Simulation summary

We ran r²SCAN on Ti6FeCo5 in Cmmm and found that its ⟨q_Bader⟩(Ti) is 1.31 e, its ⟨q_Bader⟩(Fe) is -1.31 e and its ⟨q_Bader⟩(Co) is -1.31 e.

We ran r2SCAN+rVV10 on Ba2InGaS5 in Cmc21 and found that its ⟨q_Bader⟩(Ba) is 1.49 e, its ⟨q_Bader⟩(In) is 1.42 e, its ⟨q_Bader⟩(Ga) is 1.29 e and its ⟨q_Bader⟩(S) is -1.14 e.

We ran r²SCAN on V2Ir9Pt in P4/mmm and found that its ⟨q_Bader⟩(V) is 1.41 e, its ⟨q_Bader⟩(Ir) is -0.29 e and its ⟨q_Bader⟩(Pt) is -0.17 e.

When Hf3Co2Au in P4/mmm is calculated with r²SCAN, the ⟨q_Bader⟩(Hf) is 1.41 e, the ⟨q_Bader⟩(Co) is -1.36 e and the ⟨q_Bader⟩(Au) is -1.50 e.

When ZrCoGe in P4/nmm is calculated with r²SCAN, the ⟨q_Bader⟩(Zr) is 1.52 e, the ⟨q_Bader⟩(Co) is -0.43 e and the ⟨q_Bader⟩(Ge) is -1.08 e.

We ran r²SCAN on LaAgZn in Imm2 and found that its ⟨q_Bader⟩(La) is 1.38 e, its ⟨q_Bader⟩(Ag) is -0.89 e and its ⟨q_Bader⟩(Zn) is -0.49 e.

We ran r2SCAN+rVV10 on NaAuBr4·2H2O in Pnma and found that its ⟨q_Bader⟩(Na) is 0.90 e, its ⟨q_Bader⟩(Au) is 0.54 e, its ⟨q_Bader⟩(O) is -1.23 e, its ⟨q_Bader⟩(H) is 0.59 e and its ⟨q_Bader⟩(Br) is -0.34 e.

We ran r²SCAN on Hf2NiPt in Amm2 and found that its ⟨q_Bader⟩(Hf) is 1.67 e, its ⟨q_Bader⟩(Ni) is -1.29 e and its ⟨q_Bader⟩(Pt) is -2.06 e.